Calculated properties

Calculations on Y11Au4Al9 (Cmmm) with r2SCAN yield a mean Bader basin volume (Y) of 16.9 Å³, a mean Bader basin volume (Au) of 29.8 Å³ and a mean Bader basin volume (Al) of 27.7 Å³.
With r2SCAN, we obtain for Co12Zn2P7 (P-6) a mean Bader basin volume (Co) of 10.0 Å³, a mean Bader basin volume (Zn) of 11.3 Å³ and a mean Bader basin volume (P) of 12.9 Å³.
With r2SCAN, we obtain for rhombohedral La3Ni2Pt6Rh (R-3m) a mean Bader basin volume (La) of 19.7 Å³, a mean Bader basin volume (Ni) of 12.0 Å³, a mean Bader basin volume (Rh) of 18.0 Å³ and a mean Bader basin volume (Pt) of 19.7 Å³.
Calculations on Nd5CuBi3 (P63/mcm) with r2SCAN+rVV10 yield a mean Bader basin volume (Nd) of 23.4 Å³, a mean Bader basin volume (Cu) of 23.1 Å³ and a mean Bader basin volume (Bi) of 39.7 Å³.
With r2SCAN, we obtain for rhombohedral Ca4MgN8Ta3 (R-3m) a mean Bader basin volume (Ca) of 11.2 Å³, a mean Bader basin volume (Mg) of 4.8 Å³, a mean Bader basin volume (Ta) of 10.3 Å³ and a mean Bader basin volume (N) of 14.1 Å³.
Calculations on tetragonal SbTi8 (I4/mmm) with r2SCAN yield a mean Bader basin volume (Ti) of 16.1 Å³ and a mean Bader basin volume (Sb) of 29.2 Å³.
Calculations on NiAsO3 (P1) with r2SCAN+U yield a mean Bader basin volume (Ni) of 9.6 Å³, a mean Bader basin volume (As) of 11.5 Å³ and a mean Bader basin volume (O) of 13.0 Å³.
Calculations on triclinic C5H11CuN3O3 (P-1) with r2SCAN+rVV10 yield a mean Bader basin volume (Cu) of 11.2 Å³, a mean Bader basin volume (C) of 6.7 Å³, a mean Bader basin volume (O) of 13.3 Å³, a mean Bader basin volume (N) of 14.3 Å³ and a mean Bader basin volume (H) of 5.7 Å³.
With r2SCAN+rVV10, we obtain for monoclinic S4Sb2Sr (P2_1/c) a mean Bader basin volume (Sr) of 19.4 Å³, a mean Bader basin volume (Sb) of 21.8 Å³ and a mean Bader basin volume (S) of 28.3 Å³.
Calculations on YAcW2N6 (C2/c) with r2SCAN yield a mean Bader basin volume (Y) of 12.9 Å³, a mean Bader basin volume (Ac) of 22.3 Å³, a mean Bader basin volume (W) of 12.3 Å³ and a mean Bader basin volume (N) of 16.5 Å³.
Calculations on tetragonal Ni15TiZn4 (P4/mmm) with r2SCAN yield a mean Bader basin volume (Ti) of 8.7 Å³, a mean Bader basin volume (Ni) of 11.4 Å³ and a mean Bader basin volume (Zn) of 10.4 Å³.
With r2SCAN+rVV10, we obtain for LaAcTh2Sb4 (P2/m) a mean Bader basin volume (La) of 25.0 Å³, a mean Bader basin volume (Ac) of 27.6 Å³, a mean Bader basin volume (Th) of 25.9 Å³ and a mean Bader basin volume (Sb) of 42.3 Å³.